Simulation summary

Ga5AlSb6 (Pm), As substituting for Sb (site 5 of 6), 1 in 12 by HSEsol -> computed max. energy gap near EF 0.489 eV, computed energy gap between occupied and unoccupied states 0.489 eV
O5 Sr1 Ti2 (C2), neutral vacant O site (site 5 of 8), 48-atom host supercell by B3LYP -> computed max. energy gap near EF 2.223 eV, computed energy gap between occupied and unoccupied states 1.743 eV, total spin moment per cell 2 Bohr magnetons, highest spin moment of any atom 0.741 Bohr magnetons
Cd1 O6 Pd1 Pt2 (Cmmm) by HSE06 -> computed max. energy gap near EF 2.024 eV, computed energy gap between occupied and unoccupied states 2.024 eV
MnV2ZrO6 (R3), neutral H interstitial, 40-atom cell by TM -> computed max. energy gap near EF 0.203 eV, computed energy gap between occupied and unoccupied states 0.059 eV
sodium lanthanum titanate (NaLaTi2O6) (R3), neutral Ti on the La site, 40-atom host supercell by GW (G0W0 from r²SCAN) -> computed max. energy gap near EF 2.500 eV, computed energy gap between occupied and unoccupied states 1.710 eV
C6 Si5 Sn1 (Pmm2), neutral Si on the C site (site 1 of 4), 48-atom host supercell by HSE06 -> computed max. energy gap near EF 0.748 eV, computed energy gap between occupied and unoccupied states 0.748 eV
TiSi4C5 (I-4), neutral Ti vacancy, 40-atom cell by AM05 (remark: doubtful) -> computed max. energy gap near EF 0.568 eV
Br1 H1 O1 Sr1 (C2/m) by DD-RSH-CAM -> computed max. energy gap near EF 7.751 eV, computed energy gap between occupied and unoccupied states 7.751 eV